First-principles data

[PBEsol] monoclinic RuCsO3 in P2_1/c (remark: not the ground state): average of the 5 shortest interatomic distances from the Cs site = 3.121 angstrom